At the DFT (r2SCAN) level, an ordered alloy with Al on 1 of 4 Ga sites in GaAs (F-43m) (neutral Ga3AlAs4 cell of symmetry P-43m, in shear on (111) along [11-2], other stresses relaxed) shows a smallest gallium–arsenic separation at maximum stress between atoms that were neighbours at zero strain of 2.44 angstrom, a maximum Ga–As bond length at peak stress (bonds as defined in the unstrained crystal) of 2.56 angstrom, a smallest aluminum–arsenic separation at maximum stress between atoms that were neighbours at zero strain of 2.44 angstrom and a maximum Al–As bond length at peak stress (bonds as defined in the unstrained crystal) of 2.54 angstrom.